Task: estimate the r2SCAN+U+rVV10 result for W₂O₅Cl₂ in Cmm2, no. 35 (gap: own, wavelength: 589, thickness: 500).
Answer: Δn at 589 nm 1.636

Q: What does an independent-particle absorption spectrum (r2SCAN, shifted to HSE06's gap) give for AgSnF₇ in Cm, no. 8?
A: The Δn at 589 nm is 0.326, the refractive index at a wavelength of 589 nm is 1.76 and the calculated offset of the absorption edge above Eg is 0.35 eV.

Task: estimate the an independent-particle absorption spectrum (r2SCAN+rVV10, shifted to HSE06's gap) result for BSeCl in Amm2, no. 38.
Answer: Δn at 589 nm 0.964, refractive index at a wavelength of 589 nm 2.19 and calculated offset of the absorption edge above Eg 0.00 eV

Q: What does an independent-particle absorption spectrum (r2SCAN+rVV10, shifted to HSE06's gap) give for Cs₂Zn₂AsP in P6̄m2, no. 187?
A: The Δn at 589 nm is 1.030, the refractive index at a wavelength of 589 nm is 3.26 and the calculated offset of the absorption edge above Eg is 0.39 eV.

Q: What does an independent-particle absorption spectrum (r2SCAN, shifted to HSE06's gap) give for CaZnTi₂O₆ in P4₂/nmc, no. 137?
A: The Δn at 589 nm is 0.019, the refractive index at a wavelength of 589 nm is 2.39 and the calculated offset of the absorption edge above Eg is 0.31 eV.

Task: estimate the an independent-particle absorption spectrum (r2SCAN+rVV10, shifted to HSE06's gap) result for Rb₂AgScCl₆ in Fm3̄m, no. 225.
Answer: Δn at 589 nm 0.000, refractive index at a wavelength of 589 nm 1.80 and calculated offset of the absorption edge above Eg 0.00 eV

Task: estimate the an independent-particle absorption spectrum (r2SCAN+rVV10, shifted to HSE06's gap) result for CsNa2Cu3As2 in R-3m.
Answer: Δn at 589 nm 1.147, refractive index at a wavelength of 589 nm 4.06 and calculated offset of the absorption edge above Eg 0.01 eV

Task: estimate the an independent-particle absorption spectrum (r2SCAN, shifted to HSE06's gap) result for AgMoO₂(AsO₄) in P2₁2₁2₁, no. 19.
Answer: Δn at 589 nm 0.226, refractive index at a wavelength of 589 nm 2.16 and calculated offset of the absorption edge above Eg 0.09 eV

Q: What does an independent-particle absorption spectrum (r2SCAN+rVV10, shifted to HSE06's gap) give for NaGeNSe in Pca21?
A: The Δn at 589 nm is 0.296, the refractive index at a wavelength of 589 nm is 2.28 and the calculated offset of the absorption edge above Eg is 0.36 eV.

Task: estimate the an independent-particle absorption spectrum (r2SCAN+rVV10, shifted to HSE06's gap) result for SrTiCl₆ in R3̄, no. 148.
Answer: Δn at 589 nm 0.004, refractive index at a wavelength of 589 nm 2.07 and calculated offset of the absorption edge above Eg 0.03 eV

Task: estimate the an independent-particle absorption spectrum (r2SCAN, shifted to HSE06's gap) result for Hg2Mo2O7 in P-1.
Answer: Δn at 589 nm 0.417, refractive index at a wavelength of 589 nm 2.26 and calculated offset of the absorption edge above Eg 0.31 eV

Q: What does an independent-particle absorption spectrum (r2SCAN, shifted to HSE06's gap) give for Rb₂OTe in Cmc2₁, no. 36?
A: The Δn at 589 nm is 0.057, the refractive index at a wavelength of 589 nm is 2.05 and the calculated offset of the absorption edge above Eg is 0.07 eV.

Q: What does an independent-particle absorption spectrum (r2SCAN+rVV10, shifted to HSE06's gap) give for C3N4 in Cmcm?
A: The Δn at 589 nm is 0.919, the refractive index at a wavelength of 589 nm is 2.25 and the calculated offset of the absorption edge above Eg is 0.98 eV.

Q: What does an independent-particle absorption spectrum (r2SCAN, shifted to HSE06's gap) give for Ba₃Si₂O₄Te₃ in R3m, no. 160?
A: The Δn at 589 nm is 0.125, the refractive index at a wavelength of 589 nm is 2.27 and the calculated offset of the absorption edge above Eg is 0.75 eV.

Task: estimate the an independent-particle absorption spectrum (r2SCAN+rVV10, shifted to HSE06's gap) result for beta-lithium orthotantalate.
Answer: Δn at 589 nm 0.036, refractive index at a wavelength of 589 nm 1.94 and calculated offset of the absorption edge above Eg 0.18 eV

Q: What does an independent-particle absorption spectrum (r2SCAN, shifted to HSE06's gap) give for InSiP2N5 in P212121?
A: The Δn at 589 nm is 0.099, the refractive index at a wavelength of 589 nm is 2.41 and the calculated offset of the absorption edge above Eg is 0.26 eV.